Computed values

compound  theory  remark  E_th (thermochemical, 0 K) [eV]
reaction BF(NH2)(g) + e⁻ → B(NH2)⁺(g) + F(g) + 2e⁻  PBE0-D3(BJ)//ωB97X-D3(BJ)  not checked against measurements  14.54
gas-phase reaction e + Mo(CO)4(NH3) → CO⁺ + Mo(CO)3(NH3) + 2e  PBE0-D3(BJ)//ωB97X-D3(BJ)  not checked against measurements  15.64